With DFT-PBEsol, we obtain for Re/Si(100)-p(2×2) (single adatom, clean surface with buckled dimers) (incl. any reaction with the surface) (remark: the same calculation in r2SCAN+rVV10 missed its lab check; an atom lies within the surface; it reacts with the surface, and a lower structure may well be missing) a binding energy relative to the free atom (positive = bound) of 8.96 eV.